Q: What does r²SCAN give for RbK2PaF8 (I-4m2, No. 119)?
A: The Rb-site V$_{zz}$ is -3.44 ×10²¹ V/m², the Rb quadrupolar asymmetry parameter η$_Q$ is 0.00, the magnitude of e²qQ/h at the Rb site is 11.1 MHz, the highest Rb NQR frequency is 5.54 MHz, the Pa-site V$_{zz}$ is 1.31 ×10²¹ V/m² and the Pa quadrupolar asymmetry parameter η$_Q$ is 0.00.